Compound  Symmetry  System  Functional  Remark  ²⁹Si isotropic hyperfine coupling constant [MHz]  Axial component b of the ²⁹Si hyperfine tensor (A∥ = a + 2b) [MHz]
Si  -  substitutional silver, charge -1, spin 1, about C3v symmetry, nucleus: Si with 4 Si at 2.35 to 2.36 Å, 3.85 Å from the atom with the most spin, mean of 6 alike  PBEsol on HSE06 geometries  the ground state is unsure; the isotropic part lacks core polarization  -4.89  -1.69
4H-SiC  #186  oxygen incorporated on the carbon sublattice complexed with oxygen incorporated on the carbon sublattice, 4H polytype, charge +1, spin 1/2, on the hexagonal site of C and the hexagonal site of C, about C1 symmetry, nucleus: Si with 1 O at 1.68 Å, 2 C at 1.87 to 1.88 Å and 1 Si at 2.36 Å, 3.06 Å from the atom with the most spin  PBEsol on HSE06 geometries  this charge is never the stable one; the isotropic part lacks core polarization  -46.2  -8.84